Calculated properties

1. TiNiCoAl [P4mm]: DFT-PBE E_form -0.5 eV/atom
2. Cd4SnS3Te2 [I4mm]: MACE-MPA-0 (machine-learned potential) E_form -0.4 eV/atom
3. TiNiSi [F-43m]: MACE-MPA-0+D3(BJ) (machine-learned potential) E_form -0.7 eV/atom
4. Cd8S2Se3Te3 [Pmm2]: SevenNet-l3i5 (machine-learned potential) E_form -0.4 eV/atom
5. TaNb2CN2 [P-6m2]: DFT-PBE (remark: doubtful: it includes the strain energy of another functional's geometry) E_form -0.9 eV/atom
6. Ca2Mn2O5 [Pbam]: DFT (LDA) (remark: not the ground state; doubtful: it includes the strain energy of another functional's geometry) E_form -2.7 eV/atom
7. W4Ag [I4/m]: DFT (LDA) (remark: doubtful: it includes the strain energy of another functional's geometry) E_form 0.5 eV/atom
8. Ag4VMn3O8 [P2/m]: PBE+U E_form -1.5 eV/atom